Simulation summary

With r2SCAN+rVV10 shifted to the HSE06 gap, we obtain for C8H8N4O2S [Cc] a direct absorption onset at α = 1 μm⁻¹ of 4.80 eV, a theoretical optical absorption onset relative to Eg of 0.05 eV, a direct absorption onset at α = 10 μm⁻¹ of 4.80 eV, a coefficient of direct absorption for 589 nm light of 0.00 per μm and a photovoltaic efficiency limit of a 0.5 μm film from direct optical transitions of 0.0 %.